Calculated properties

crystal  case  functional  remark  result
amorphous SiO$_2$ (low density)  reaction Si-O + HF → Si-F + H-O of one molecule with one Si-O bond, attack on the Si of an SiO4 unit at one 1.62 Å bond chosen for a low saddle point, leaving O shared by 2 Si with a bridging angle of 129°  transition-state theory on r²SCAN+rVV10  not checked against measurements; the glass is a bond-switching model; the attacked bond doesn't fully break; no tunnelling or back reaction  common logarithm of the preexponential factor A in s⁻¹ (T = 900 °C, zero-point contribution included) 11.7
Si$_{46}$N$_{32}$C$_{26}$H$_{28}$ model of a-SiCN:H at 21 at% H  reaction Si-N + H2O → Si-OH + H-N of one molecule with one Si-N bond, one representative bond, d(Si–N) = 1.79 Å, forming ∠Si–N–Si = 115° and 124°, attacked Si bound to 4 N, leaving N to 3 Si  transition-state theory on r²SCAN+rVV10  not checked against measurements; the glass is a bond-switching model; other bonds change too; includes the molecule's move from another atom, where it may react more easily; no tunnelling or back reaction  common logarithm of the preexponential factor A in s⁻¹ (T = 25 °C, zero-point contribution included) 14.7; common logarithm of the preexponential factor A in s⁻¹ (T = 400 °C, zero-point contribution included) 13.9; common logarithm of the preexponential factor A in s⁻¹ (T = 900 °C, zero-point contribution included) 13.7
a-SiBCN (8 at.% H, Si$_{28}$B$_{24}$N$_{54}$C$_8$H$_{10}$ supercell)  reaction B-N + HF → B-F + H-N of one molecule with one B-N bond, at one 1.44 Å bond picked for a low transition state, with the attacked B bonded to 3 N, and the leaving N to 1 H, 1 B and 1 Si at angles of 116° and 118° to the bond  transition-state theory on r²SCAN+rVV10  not checked against measurements; the glass is a bond-switching model; the highest of 2 saddles; the attacked bond doesn't fully break; no tunnelling or back reaction  common logarithm of the preexponential factor A in s⁻¹ (T = 25 °C, zero-point contribution included) 13.0; common logarithm of the preexponential factor A in s⁻¹ (T = 400 °C, zero-point contribution included) 12.3; common logarithm of the preexponential factor A in s⁻¹ (T = 900 °C, zero-point contribution included) 12.1
a-SiOCN (11 at.% H, Si$_{40}$O$_{40}$N$_{18}$C$_{10}$H$_{14}$ supercell)  reaction Si-O + H2 → Si-H + H-O of one molecule with one Si-O bond, site selected as typical, Si–O distance 1.63 Å, first shell of 3 O and 1 C for the attacked Si and 2 Si for the leaving O, Si–O–Si = 160°  transition-state theory on r²SCAN+rVV10  not checked against measurements; the glass is a bond-switching model; no tunnelling or back reaction  common logarithm of the preexponential factor A in s⁻¹ (T = 900 °C, zero-point contribution included) 11.2
glassy ZrSiO$_4$  reaction Si-O + H2O → Si-OH + H-O of one molecule with one Si-O bond, at a single typical bond 1.58 Å long, where the attacked silicon has 4 Si–O bonds and the leaving oxygen has 1 O–Si and 1 O–Zr bonds 140° apart  transition-state theory on r²SCAN+rVV10  not checked against measurements; a learned potential made the glass; other bonds change too; includes the molecule's move from another atom, where it may react more easily; the attacked bond doesn't fully break; no tunnelling or back reaction  common logarithm of the preexponential factor A in s⁻¹ (T = 25 °C, zero-point contribution included) 14.7; common logarithm of the preexponential factor A in s⁻¹ (T = 400 °C, zero-point contribution included) 13.7; common logarithm of the preexponential factor A in s⁻¹ (T = 900 °C, zero-point contribution included) 13.4
borophosphosilicate glass with three B and two P to 14 Si (modelled as Si28B6P4O75)  reaction B-O + NH3 → B-NH2 + H-O of one molecule with one B-O bond, at one 1.37 Å bond picked for a low transition state, with the attacked B bonded to 3 O, and the leaving O to 1 B and 1 Si at an angle of 144° to the bond  transition-state theory on r²SCAN+rVV10  not checked against measurements; the glass is a bond-switching model; other bonds change too; the highest of 3 saddles; rough, as the saddle's unstable mode wasn't resolved; no tunnelling or back reaction  common logarithm of the preexponential factor A in s⁻¹ (T = 900 °C, zero-point contribution included) 12.8
amorphous SiO_x (x = 1.5) in a supercell of composition Si$_{44}$O$_{66}$  reaction Si-Si + NH3 → Si-NH2 + H-Si of one molecule with one Si-Si bond, at one 2.36 Å bond picked for a low product, with the attacked Si bonded to 2 O and 2 Si, and the leaving Si to 2 O and 2 Si at angles of 97°, 115° and 117° to the bond  transition-state theory on r²SCAN+rVV10  not checked against measurements; the glass is a bond-switching model; other bonds change too; no tunnelling or back reaction  common logarithm of the preexponential factor A in s⁻¹ (T = 25 °C, zero-point contribution included) 14.8; log10 of the rate constant in s⁻¹ from the pre-reaction complex at 400 °C -13.0; log₁₀ of the pseudo-first-order rate constant per bond in s⁻¹, in equilibrium with gas at 1 bar and 400 °C -16.0; common logarithm of the preexponential factor A in s⁻¹ (T = 400 °C, zero-point contribution included) 13.5; log10 of the rate constant in s⁻¹ from the pre-reaction complex at 900 °C -2.1; log₁₀ of the pseudo-first-order rate constant per bond in s⁻¹, in equilibrium with gas at 1 bar and 900 °C -6.9
Si$_{30}$B$_8$O$_{72}$ glass (a borosilicate with cation ratio B:Si = 4:15)  reaction Si-O + H2O → Si-OH + H-O of one molecule with one Si-O bond, at one 1.63 Å bond picked for a low transition state and for a low product, with the attacked Si bonded to 4 O, and the leaving O to 1 B and 1 Si at an angle of 137° to the bond  transition-state theory on r²SCAN+rVV10  not checked against measurements; the glass is a bond-switching model; no tunnelling or back reaction  common logarithm of the preexponential factor A in s⁻¹ (T = 25 °C, zero-point contribution included) 13.0; log10 of the rate constant in s⁻¹ from the pre-reaction complex at 400 °C 7.9; log₁₀ of the pseudo-first-order rate constant per bond in s⁻¹, in equilibrium with gas at 1 bar and 400 °C 2.0; common logarithm of the preexponential factor A in s⁻¹ (T = 400 °C, zero-point contribution included) 12.2; log10 of the rate constant in s⁻¹ from the pre-reaction complex at 900 °C 9.4; log₁₀ of the pseudo-first-order rate constant per bond in s⁻¹, in equilibrium with gas at 1 bar and 900 °C 3.3
amorphous sp²-bonded BN  reaction B-N + NH3 → B-NH2 + H-N of one molecule with one B-N bond, at one 1.46 Å bond picked as typical, with the attacked B bonded to 3 N, and the leaving N to 3 B at angles of 106° and 128° to the bond  transition-state theory on r²SCAN+rVV10  not checked against measurements; the glass is a bond-switching model; other bonds change too; the highest of 2 saddles; the molecule is no longer intact at the start; no tunnelling or back reaction  common logarithm of the preexponential factor A in s⁻¹ (T = 25 °C, zero-point contribution included) 14.9; log10 of the rate constant in s⁻¹ from the pre-reaction complex at 400 °C 0.3; common logarithm of the preexponential factor A in s⁻¹ (T = 400 °C, zero-point contribution included) 13.7; log10 of the rate constant in s⁻¹ from the pre-reaction complex at 900 °C 5.7; common logarithm of the preexponential factor A in s⁻¹ (T = 900 °C, zero-point contribution included) 13.4
hydrogenated amorphous silicon carbide (SiC:H) with 42% H (modelled as Si40C44H60)  reaction Si-C + HF → Si-F + H-C of one molecule with one Si-C bond, at one 1.9 Å bond picked for a low transition state, with the attacked Si bonded to 4 C, and the leaving C to 4 Si at angles of 84°, 104° and 136° to the bond  transition-state theory on r²SCAN+rVV10  not checked against measurements; the glass is a bond-switching model; no tunnelling or back reaction  common logarithm of the preexponential factor A in s⁻¹ (T = 25 °C, zero-point contribution included) 12.9; log10 of the rate constant in s⁻¹ from the pre-reaction complex at 400 °C 4.4; log₁₀ of the pseudo-first-order rate constant per bond in s⁻¹, in equilibrium with gas at 1 bar and 400 °C 1.5; common logarithm of the preexponential factor A in s⁻¹ (T = 400 °C, zero-point contribution included) 12.2; log10 of the rate constant in s⁻¹ from the pre-reaction complex at 900 °C 7.5; log₁₀ of the pseudo-first-order rate constant per bond in s⁻¹, in equilibrium with gas at 1 bar and 900 °C 3.3
glassy GeO$_2$  reaction Ge-O + H2O → Ge-OH + H-O of one molecule with one Ge-O bond, attack on the Ge of one GeO4 unit, at a 1.77 Å bond selected for a low-lying TS and product, leaving O shared by 2 Ge at an angle of 114°  transition-state theory on r²SCAN+rVV10  not checked against measurements; a learned potential made the glass; no tunnelling or back reaction  common logarithm of the preexponential factor A in s⁻¹ (T = 900 °C, zero-point contribution included) 13.8
amorphous HfSiO4  reaction Si-O + H2 → Si-H + H-O of one molecule with one Si-O bond, at one 1.6 Å bond picked for a low product, with the attacked Si bonded to 4 O, and the leaving O to 2 Si at an angle of 130° to the bond  transition-state theory on r²SCAN+rVV10  not checked against measurements; a learned potential made the glass; the attacked bond doesn't fully break; no tunnelling or back reaction  common logarithm of the preexponential factor A in s⁻¹ (T = 25 °C, zero-point contribution included) 12.8; common logarithm of the preexponential factor A in s⁻¹ (T = 400 °C, zero-point contribution included) 12.5; common logarithm of the preexponential factor A in s⁻¹ (T = 900 °C, zero-point contribution included) 12.3